{"compound": "HfTiZrPd", "space_group": "P4mm, no. 99", "method": "HISS+SOC", "density of states within about 0.2 eV of the Fermi level [states/eV per atom]": 0.712, "mean Fermi velocity [10⁵ m/s]": 3.406}
{"compound": "Li₄Cl₃Br", "space_group": "Pm3̄m, no. 221", "system": "(001)-plane biaxial strain: +2.4%", "method": "HSE06", "lowest optical phonon at the zone centre (negative if imaginary) [cm⁻¹]": -47.45}
{"compound": "YAgOTe", "space_group": "R3̄m, no. 166", "method": "MACE-MPA-0 (machine-learned potential)", "volume [Å³ per atom]": 21.3}
{"compound": "TiHf₃", "space_group": "P4/mmm, no. 123", "method": "N12-SX", "density of states within about 0.2 eV of the Fermi level [states/eV per atom]": 1.086, "mean Fermi velocity [10⁵ m/s]": 4.315}
{"compound": "HfTaMn₂", "space_group": "P4/mmm, no. 123", "method": "r²SCAN-L", "density of states within about 0.4 eV of the Fermi level [states/eV per atom]": 0.850, "spin polarisation near the Fermi level [%]": -35.52, "largest spin moment on one atom [μB]": 0.424}
{"compound": "Ba₂IrZnN", "space_group": "P4/mmm, no. 123", "system": "+2% uniaxial strain parallel to [110]", "method": "PBEsol", "density of states within about 0.2 eV of the Fermi level [states/eV per atom]": 0.452, "energy relative to the unstrained cell [meV/atom]": 0.882, "uniaxial stress, positive in tension [GPa]": 0.570}
{"compound": "Cu₂GaSbSe₄", "space_group": "I4̄2m, no. 121", "method": "HSE06", "calculated band gap [eV]": 0.40}
{"compound": "Cr₂Fe", "space_group": "Cmcm, no. 63", "method": "PBEsol", "lowest optical phonon at the zone centre (negative if imaginary) [cm⁻¹]": 142.3}
{"compound": "lanthanum lutetium oxide", "space_group": "P6̄m2, no. 187", "method": "PBEsol", "energy of formation [eV per atom]": -3.27}
{"compound": "Ir₂RhAl₃", "space_group": "Cmmm, no. 65", "system": "(001)-plane biaxial strain: -1%", "method": "HSE06", "calculated band gap [eV]": 0.00}
{"compound": "TaV₃", "space_group": "Fm3̄m, no. 225", "method": "HSE06", "calculated band gap [eV]": 0.00}
{"compound": "BaCd₂O₃", "space_group": "P3̄m1, no. 164", "method": "r2SCAN", "remark": "doubtful: two programs disagree under PBEsol", "density [g/cm³]": 7.376}
{"compound": "Pb₄Sb₂O", "space_group": "I4/mmm, no. 139", "method": "HSE06", "volume [Å³ per atom]": 28.3}
{"compound": "YGaN₂", "space_group": "I4̄2d, no. 122", "method": "PBEsol", "volume [Å³ per atom]": 13.0}
{"compound": "TiZnBi", "space_group": "I4/mmm, no. 139", "method": "HSE06", "remark": "without LO-TO splitting", "top optical phonon [cm⁻¹]": 273}
{"compound": "RbScTeSe", "space_group": "P1, no. 1", "method": "r2SCAN", "mean distance from Se to its 3 nearest neighbours [Å]": 2.760}
{"compound": "chalcopyrite AuInTe₂", "method": "PBEsol+SOC", "energy of formation [eV per atom]": -0.16}
{"compound": "Ti2Pt", "space_group": "I4/mmm", "method": "EAM (force field)", "shear modulus (Hill average) [GPa]": 29.05, "Young's modulus (Hill average) [GPa]": 81.79, "elastic constant C11 [GPa]": 154.7, "elastic constant C12 [GPa]": 139.2, "elastic constant C13 [GPa]": 149.0, "elastic constant C33 [GPa]": 158.1}
{"compound": "CoTaO₃", "space_group": "R3̄, no. 148", "system": "in the unit cell of CoVO₃", "method": "PET-OMat-S (machine-learned potential)", "lowest optical phonon at the zone centre (negative if imaginary) [cm⁻¹]": 124.9}
{"compound": "TaAu₃", "space_group": "Pmmn, no. 59", "method": "r2SCAN", "lowest optical phonon at the zone centre (negative if imaginary) [cm⁻¹]": 51.49}
{"compound": "Sr₂NbO₄", "space_group": "I4/mmm, no. 139", "system": "in the unit cell of Ba₂NbO₄", "method": "MACE-MPA-0 (machine-learned potential)", "remark": "without LO-TO splitting", "top optical phonon [cm⁻¹]": 455}
{"compound": "CaTiPt₂Sn", "space_group": "I4̄m2, no. 119", "method": "PET-MAD-S 1.6 (machine-learned potential)", "shear modulus (Hill average) [GPa]": 32.03, "Young's modulus (Hill average) [GPa]": 87.75, "elastic constant C11 [GPa]": 136.2, "elastic constant C12 [GPa]": 85.78, "elastic constant C13 [GPa]": 100.2, "elastic constant C33 [GPa]": 190.7}
{"compound": "InGa₅Sb₆", "space_group": "R3, no. 146", "system": "under biaxial strain of +2% in the (0001) plane, other dimensions fixed", "method": "r2SCAN", "energy relative to the unstrained cell [meV/atom]": 9.165, "mean in-plane stress, positive in tension [GPa]": 2.305}
{"compound": "B₇NAs₆", "space_group": "I4̄m2, no. 119", "method": "r2SCAN", "hole mass (harmonic mean over directions) [m_e]": 0.253}
{"compound": "Ti₃TaIn₂", "space_group": "P3̄m1, no. 164", "method": "HSE06", "calculated band gap [eV]": 0.00}
{"compound": "CaRhO₆I", "space_group": "P312, no. 149", "method": "AM05", "static permittivity": 11.0}
{"compound": "BaCa₂Br₆", "space_group": "P3̄1m, no. 162", "system": "+2.4% uniaxial strain parallel to [0001]", "method": "LDA", "remark": "without LO-TO splitting", "top optical phonon [cm⁻¹]": 227}
{"compound": "magnesium sesquicarbide", "space_group": "C2/m, no. 12", "system": "(100)-plane biaxial strain: +1.5%", "method": "PBEsol", "volume [Å³ per atom]": 10.9}
{"compound": "diiron silicide", "space_group": "P3̄m1, no. 164", "method": "WC", "net moment [μB per atom]": 0.67}
{"compound": "SrMgZn₂H₇F", "space_group": "Amm2, no. 38", "method": "PET-MAD-S 1.6+D3(BJ) (machine-learned potential)", "energy of formation [eV per atom]": -0.49}
{"compound": "In2AlAs2Bi", "space_group": "Imm2", "method": "r2SCAN", "calculated band gap [eV]": 0.00}
{"compound": "ZnPt₂In", "space_group": "Pmm2, no. 25", "system": "(010)-plane biaxial strain: +0.5%", "method": "r²SCAN+SOC", "density of states within about 0.2 eV of the Fermi level [states/eV per atom]": 0.265, "mean Fermi velocity [10⁵ m/s]": 10.44, "energy relative to the unstrained cell [meV/atom]": 0.605, "mean in-plane stress, positive in tension [GPa]": 1.114}